Calculated properties

According to hybrid DFT (HSE06), NaLiCuSb (space group F$\bar{4}$3m, no. 216) has a magnetic moment of 0.00 μB/atom.

According to DFT (r2SCAN), Li$_2$BeGe (space group F$\bar{4}$3m, no. 216) has a magnetic moment of 0.00 μB/atom.

According to DFT (r2SCAN), VClF$_2$ (space group Pnma, no. 62) has a magnetic moment of 0.00 μB/atom.

At the DFT (PBE) level, anti-Ruddlesden-Popper Ba$_4$Bi$_2$O shows a magnetic moment of 0.00 μB/atom.

According to DFT (r2SCAN), Pr4Al3Si5 (space group Pmm2) (remark: 4f moments left out) has a magnetic moment of 0.00 μB/atom.

At the DFT (r2SCAN) level, BaSr$_2$Ca$_4$Hg (space group P4/mmm, no. 123) shows a magnetic moment of 0.00 μB/atom.

According to r2SCAN+rVV10, RbKIF$_2$ (space group I4/mmm, no. 139) has a magnetic moment of 0.00 μB/atom.

According to DFT (r2SCAN), Th$_2$Pd (space group I4/mcm, no. 140) has a magnetic moment of 0.00 μB/atom.

At the DFT (r2SCAN) level, Gd$_3$Tm$_3$AuBi$_2$ (space group P$\bar{6}$2m, no. 189) (remark: 4f moments left out) shows a magnetic moment of 2.94 μB/atom.

According to r2SCAN+rVV10, KNi6Sn6 (space group R-3m) has a magnetic moment of 0.00 μB/atom.

According to DFT (PBE), BaLaScO$_4$ (space group Cmcm, no. 63) has a magnetic moment of 0.00 μB/atom.

At the r2SCAN+D4 level, AgI (space group P-3m1) shows a magnetic moment of 0.00 μB/atom.

At the DFT (r2SCAN) level, NpMnB$_4$ (space group Cmmm, no. 65) shows a magnetic moment of 0.00 μB/atom.

According to r2SCANh, mercuric sulfate (space group I$\bar{4}$, no. 82) has a magnetic moment of 0.00 μB/atom.

At the r2SCAN+U level, KCrVF$_6$ (space group Pmmm, no. 47) shows a magnetic moment of 0.06 μB/atom.

According to r2SCAN+rVV10, LiH$_6$AsO$_6$ (space group P2$_1$, no. 4) has a magnetic moment of 0.00 μB/atom.

At the DFT (r2SCAN) level, EuNiAs (space group P6$_3$/mmc, no. 194) shows a magnetic moment of 2.19 μB/atom.

According to DFT (r2SCAN), Eu$_2$CuBe$_3$Ge$_4$ (space group P$\bar{4}$m2, no. 115) has a magnetic moment of 0.00 μB/atom.

At the DFT (r2SCAN) level, CrFeAs (space group P-62m) shows a magnetic moment of 0.38 μB/atom.

At the DFT (r2SCAN) level, CsAu$_2$As (space group I4$_1$/amd, no. 141) shows a magnetic moment of 0.00 μB/atom.

According to r2SCAN+rVV10, CsPd$_2$P$_2$ (space group Cmcm, no. 63) has a magnetic moment of 0.00 μB/atom.

According to DFT (r2SCAN), NaCs2AsO4 (space group P2_1/m, monoclinic) has a magnetic moment of 0.00 μB/atom.

At the DFT (r2SCAN) level, Nb$_2$Co$_4$GaGe (space group P4/mmm, no. 123) shows a magnetic moment of 0.62 μB/atom.

According to DFT (r2SCAN), GdAg$_4$In$_2$ (space group I4/mmm, no. 139) has a magnetic moment of 0.00 μB/atom.